First-principles data

Pb2HgO2Br2 (space group C2/m) | rev-vdW-DF2 | magnetization M 0.00 μB/atom
MgTiF₆ (space group Fm3̄m) | r²SCAN | magnetization M 0.00 μB/atom
Th₇In₉ (space group I4/mmm) | GGA-PBE | magnetization M 0.00 μB/atom
chalcopyrite ZnSiP₂ (space group I4̄2d) | r²SCAN | magnetization M 0.00 μB/atom
AgNO₃ (space group R3̄c) | r2SCAN+rVV10 | magnetization M 0.00 μB/atom
NbOBrF (space group Imm2) | r2SCAN+rVV10 | magnetization M 0.00 μB/atom
Sb₂S₃ (space group Fdd2) | r²SCAN | magnetization M 0.00 μB/atom
CsMoAsO6 (space group Pnma) | r²SCAN | magnetization M 0.00 μB/atom
BaTaNbO₆ (space group P1̄) | r²SCAN | magnetization M 0.00 μB/atom
La₃NpO₈ (space group C2/c) | r²SCAN | magnetization M 0.00 μB/atom
LaPd (space group Cmcm) | r²SCAN | magnetization M 0.00 μB/atom
CaMg₂TeBr₄ (space group P3̄m1) | r2SCAN+D3 | magnetization M 0.00 μB/atom
RbLi₂AsS₄ (space group I4̄2m) | r²SCAN | magnetization M 0.00 μB/atom
BaAu2(SO4)2 (space group Ccce) | r2SCAN+rVV10 | magnetization M 0.00 μB/atom
TeI₂Br (space group C2/m) | optB86b-vdW | magnetization M 0.00 μB/atom
Mg₂Cd₂Nb₂O₉ (space group P3̄c1) | r2SCAN+rVV10 | magnetization M 0.00 μB/atom
Sc₂Pt₂SnTe (space group P4̄m2) | optB86b-vdW | magnetization M 0.00 μB/atom
Ga₄SnTeSe₃ (space group Pnma) | r2SCAN+rVV10 | magnetization M 0.00 μB/atom
Th₂PaPd₅ (space group Amm2) | r²SCAN | magnetization M 0.00 μB/atom
K2VF7 (space group Imm2) | r2SCAN+rVV10 | magnetization M 0.00 μB/atom
SrCaTl₁₄ (space group P4/mmm) | r²SCAN | magnetization M 0.00 μB/atom
La₅ScTl₂ (space group P4/mmm) | r²SCAN | magnetization M 0.00 μB/atom
Hf₃P₂ (space group P3̄m1) | r²SCAN | magnetization M 0.00 μB/atom
zeolite ABW-type LiZnAsO₄·H₂O | r²SCAN | magnetization M 0.00 μB/atom